## Cu2Ni2Co (No. 164), (10-10) face, 8.6 Å film
GGA-PBEsol results
surface energy σ: 2.49 J m-2

## Al3CuNi (No. 160), neutral Va_Al center (next to 6 Al, 3 Cu and 3 Ni), 35-atom cell
r²SCAN results
N(E) within ~0.4 eV of EF: 0.378 states/eV per atom

## Be4B (P4/nmm), (100) surface, 5.0 Å film
BEEF-vdW results
work function Φ: 4.90 eV

## Cs2TiClBr5 (I4mm), (100) surface, 11.2 Å film
DFT-LDA results
remark: doubtful: it includes the strain energy of another functional's geometry
surface energy σ: 0.14 J m-2

## Zn4Mg2Se4STe (No. 8)
GGA-PBEsol results
ΔHf: -0.79 eV per atom

## InAgCa2 (No. 225), (110) face, 5.3 Å film
HISS results
remark: doubtful
N(E) within ~0.2 eV of EF: 0.319 states/eV per atom

## BiIn5Ag2Ni2 (No. 156), (11-20) face, 6.8 Å film
r²SCAN results
N(E) within ~0.2 eV of EF: 0.421 states/eV per atom

## Al3CuNb2 (No. 194)
HSE results
bulk elastic modulus: 161 GPa